Calculations on Sc₃Cu (Pnma, No. 62) with r²SCAN yield a principal plasma energy ratio ħω_p,mid/ħω_p,max of 0.76, a total solar absorptance of a smooth, flat surface of 45 %, a daylight transmittance at a film thickness of 10 nm of 26 %, a localized surface plasmon resonance quality factor −ε1/ε2 at 633 nm of 0.11, a reflectance R at λ = 633 nm of 56 % and a 633 nm reflectivity contrast between light polarizations of 3 points.
With r²SCAN, we obtain for MnRhZn₆ (P4/mmm, No. 123) a principal plasma energy ratio ħω_p,mid/ħω_p,max of 1, a total solar absorptance of a smooth, flat surface of 36 %, a daylight transmittance at a film thickness of 200 nm of 0.00 %, a localized surface plasmon resonance quality factor −ε1/ε2 at 555 nm of 0.61, a reflectance R at λ = 555 nm of 64 % and a 555 nm reflectivity contrast between light polarizations of 10 points.
Calculations on TaRu₆Al₅ (Cmmm, No. 65) with r²SCAN yield a principal plasma energy ratio ħω_p,mid/ħω_p,max of 0.95, a total solar absorptance of a smooth, flat surface of 46 %, a daylight transmittance at a film thickness of 200 nm of 0.00 %, a localized surface plasmon resonance quality factor −ε1/ε2 at 555 nm of 0.00, a reflectance R at λ = 555 nm of 35 % and a 555 nm reflectivity contrast between light polarizations of 4 points.
Calculations on Sn5SbTe4 (I4/mmm) with r2SCAN+rVV10 yield a principal plasma energy ratio ħω_p,mid/ħω_p,max of 1, a total solar absorptance of a smooth, flat surface of 29 %, a daylight transmittance at a film thickness of 200 nm of 0.00 %, a localized surface plasmon resonance quality factor −ε1/ε2 at 555 nm of 0.73, a reflectance R at λ = 555 nm of 73 % and a 555 nm reflectivity contrast between light polarizations of 1 points.
With r²SCAN, we obtain for La4Cu3Bi8 (P-4m2) a principal plasma energy ratio ħω_p,mid/ħω_p,max of 1, a total solar absorptance of a smooth, flat surface of 45 %, a daylight transmittance at a film thickness of 200 nm of 0.00 %, a localized surface plasmon resonance quality factor −ε1/ε2 at 555 nm of 0.00, a reflectance R at λ = 555 nm of 46 % and a 555 nm reflectivity contrast between light polarizations of 3 points.
Calculations on Zr₅Si₂Bi (I4/mcm, No. 140) with r²SCAN yield a principal plasma energy ratio ħω_p,mid/ħω_p,max of 0.88, a total solar absorptance of a smooth, flat surface of 49 %, a daylight transmittance at a film thickness of 200 nm of 0.00 %, a localized surface plasmon resonance quality factor −ε1/ε2 at 555 nm of 0.00, a reflectance R at λ = 555 nm of 46 % and a 555 nm reflectivity contrast between light polarizations of 2 points.
Calculations on SrPtO3 (Pm-3m) with r²SCAN yield a principal plasma energy ratio ħω_p,mid/ħω_p,max of 1, a total solar absorptance of a smooth, flat surface of 54 %, a daylight transmittance at a film thickness of 200 nm of 1 %, a localized surface plasmon resonance quality factor −ε1/ε2 at 555 nm of 0.31, a reflectance R at λ = 555 nm of 30 % and a 555 nm reflectivity contrast between light polarizations of 0 points.
With r²SCAN, we obtain for La₃RhSn (Pnma, No. 62) a principal plasma energy ratio ħω_p,mid/ħω_p,max of 0.93, a total solar absorptance of a smooth, flat surface of 47 %, a daylight transmittance at a film thickness of 10 nm of 28 %, a localized surface plasmon resonance quality factor −ε1/ε2 at 800 nm of 0.00, a reflectance R at λ = 800 nm of 55 % and a 800 nm reflectivity contrast between light polarizations of 7 points.
Calculations on TmMg3Au2 (P-62m) with r²SCAN yield a principal plasma energy ratio ħω_p,mid/ħω_p,max of 0.86, a total solar absorptance of a smooth, flat surface of 29 %, a daylight transmittance at a film thickness of 10 nm of 24 %, a localized surface plasmon resonance quality factor −ε1/ε2 at 633 nm of 0.72, a reflectance R at λ = 633 nm of 69 % and a 633 nm reflectivity contrast between light polarizations of 1 points.
Calculations on V5GaC2 (Immm) with r2SCAN+rVV10 yield a principal plasma energy ratio ħω_p,mid/ħω_p,max of 0.96, a total solar absorptance of a smooth, flat surface of 42 %, a daylight transmittance at a film thickness of 10 nm of 21 %, a localized surface plasmon resonance quality factor −ε1/ε2 at 633 nm of 0.00, a reflectance R at λ = 633 nm of 55 % and a 633 nm reflectivity contrast between light polarizations of 10 points.
Calculations on PrRh6P4 (P-6) with r²SCAN yield a principal plasma energy ratio ħω_p,mid/ħω_p,max of 0.61, a total solar absorptance of a smooth, flat surface of 49 %, a daylight transmittance at a film thickness of 10 nm of 19 %, a localized surface plasmon resonance quality factor −ε1/ε2 at 633 nm of 0.00, a reflectance R at λ = 633 nm of 49 % and a 633 nm reflectivity contrast between light polarizations of 4 points.
Calculations on CsMn(CN)₃ (Fm-3m, No. 225) with r²SCAN yield a principal plasma energy ratio ħω_p,mid/ħω_p,max of 0.73, a total solar absorptance of a smooth, flat surface of 82 %, a daylight transmittance at a film thickness of 200 nm of 72 %, a localized surface plasmon resonance quality factor −ε1/ε2 at 555 nm of 0.00 and a reflectance R at λ = 555 nm of 7 %.
With r²SCAN, we obtain for Ta2Nb5W5 (C2/m) a principal plasma energy ratio ħω_p,mid/ħω_p,max of 0.79, a total solar absorptance of a smooth, flat surface of 34 %, a daylight transmittance at a film thickness of 200 nm of 0.00 %, a localized surface plasmon resonance quality factor −ε1/ε2 at 555 nm of 0.02, a reflectance R at λ = 555 nm of 55 % and a 555 nm reflectivity contrast between light polarizations of 2 points.
With r2SCAN+rVV10, we obtain for indium monotelluride (InTe) (Pm-3m, No. 221) a principal plasma energy ratio ħω_p,mid/ħω_p,max of 1, a total solar absorptance of a smooth, flat surface of 42 %, a daylight transmittance at a film thickness of 200 nm of 0.00 %, a localized surface plasmon resonance quality factor −ε1/ε2 at 555 nm of 0.00, a reflectance R at λ = 555 nm of 28 % and a 555 nm reflectivity contrast between light polarizations of 0 points.
Calculations on Sc₃AsTe₂ (C2/m, No. 12) with r²SCAN yield a principal plasma energy ratio ħω_p,mid/ħω_p,max of 0.97, a total solar absorptance of a smooth, flat surface of 61 %, a daylight transmittance at a film thickness of 200 nm of 0.00 %, a localized surface plasmon resonance quality factor −ε1/ε2 at 555 nm of 0.00, a reflectance R at λ = 555 nm of 28 % and a 555 nm reflectivity contrast between light polarizations of 2 points.
With r²SCAN, we obtain for SnNbSe₂ (P-6m2, No. 187) a principal plasma energy ratio ħω_p,mid/ħω_p,max of 1, a total solar absorptance of a smooth, flat surface of 50 %, a daylight transmittance at a film thickness of 200 nm of 0.00 %, a localized surface plasmon resonance quality factor −ε1/ε2 at 555 nm of 0.00, a reflectance R at λ = 555 nm of 39 % and a 555 nm reflectivity contrast between light polarizations of 6 points.
With r²SCAN, we obtain for LiCa₂Ga₃ (Cm, No. 8) a principal plasma energy ratio ħω_p,mid/ħω_p,max of 0.93, a total solar absorptance of a smooth, flat surface of 45 %, a daylight transmittance at a film thickness of 10 nm of 23 %, a localized surface plasmon resonance quality factor −ε1/ε2 at 633 nm of 0.00, a reflectance R at λ = 633 nm of 56 % and a 633 nm reflectivity contrast between light polarizations of 6 points.
With r²SCAN, we obtain for γ-zirconium monohydride a principal plasma energy ratio ħω_p,mid/ħω_p,max of 0.62, a total solar absorptance of a smooth, flat surface of 46 %, a daylight transmittance at a film thickness of 10 nm of 28 %, a localized surface plasmon resonance quality factor −ε1/ε2 at 633 nm of 0.00, a reflectance R at λ = 633 nm of 50 % and a 633 nm reflectivity contrast between light polarizations of 5 points.
Calculations on BaPd₂Sn (Pmmn, No. 59) with r²SCAN yield a principal plasma energy ratio ħω_p,mid/ħω_p,max of 0.87, a total solar absorptance of a smooth, flat surface of 43 %, a daylight transmittance at a film thickness of 200 nm of 0.00 %, a localized surface plasmon resonance quality factor −ε1/ε2 at 555 nm of 0.36, a reflectance R at λ = 555 nm of 54 % and a 555 nm reflectivity contrast between light polarizations of 14 points.
Calculations on Mg4Zr3 (R-3m) with r²SCAN yield a principal plasma energy ratio ħω_p,mid/ħω_p,max of 1, a total solar absorptance of a smooth, flat surface of 27 %, a daylight transmittance at a film thickness of 10 nm of 21 %, a localized surface plasmon resonance quality factor −ε1/ε2 at 633 nm of 0.79, a reflectance R at λ = 633 nm of 74 % and a 633 nm reflectivity contrast between light polarizations of 4 points.
Calculations on RaZnBi₂ (I4/mmm, No. 139) with r2SCAN+rVV10 yield a principal plasma energy ratio ħω_p,mid/ħω_p,max of 1, a total solar absorptance of a smooth, flat surface of 51 % and a daylight transmittance at a film thickness of 10 nm of 33.6 %.
Calculations on Sc₄Bi₃Te (Cmmm, No. 65) with r²SCAN yield a principal plasma energy ratio ħω_p,mid/ħω_p,max of 1, a total solar absorptance of a smooth, flat surface of 58 %, a daylight transmittance at a film thickness of 10 nm of 30 %, a localized surface plasmon resonance quality factor −ε1/ε2 at 633 nm of 0.00, a reflectance R at λ = 633 nm of 42 % and a 633 nm reflectivity contrast between light polarizations of 1 points.
Calculations on Sc₄S₃ (Pm-3m, No. 221) with r²SCAN yield a principal plasma energy ratio ħω_p,mid/ħω_p,max of 1, a total solar absorptance of a smooth, flat surface of 39 %, a daylight transmittance at a film thickness of 200 nm of 0.00 %, a localized surface plasmon resonance quality factor −ε1/ε2 at 555 nm of 0.68, a reflectance R at λ = 555 nm of 52 % and a 555 nm reflectivity contrast between light polarizations of 0 points.
With r²SCAN, we obtain for Ti₃Mo₂Si₃ (Amm2, No. 38) a principal plasma energy ratio ħω_p,mid/ħω_p,max of 0.64, a total solar absorptance of a smooth, flat surface of 43 %, a daylight transmittance at a film thickness of 10 nm of 21 %, a localized surface plasmon resonance quality factor −ε1/ε2 at 633 nm of 0.00, a reflectance R at λ = 633 nm of 55 % and a 633 nm reflectivity contrast between light polarizations of 5 points.